Computed values

Compound & Space group & Theory & Remark & Result \\
\hline
tetragonal GaInK2S4 & I-4 & optB88-vdW & - & volume 27.1 Å³ per atom \\
Au3O2 & R-3m & r²SCAN & - & lattice constant a 6.568 Å; lattice constant c 6.610 Å; density 12.57 g/cm³; mean distance to the nearest neighbour 2.022 Å; mean distance from Au to its 2 nearest neighbours 2.022 Å \\
ThCr2Si2-type Ir2Si2Sm & - & GGA-PBEsol & - & density of states within about 0.2 eV of the Fermi level 1.790 states/eV per atom; spin polarisation near the Fermi level 81.38 %; largest spin moment on one atom 5.486 μB \\
tetragonal Al3CoNiTi & I4/mmm & PBEsol+SOC & doubtful: it includes the strain energy of another functional's geometry & energy of mixing from TiNi2Al3 and TiCo2Al3 in the P4/mmm structure 18.88 meV/atom \\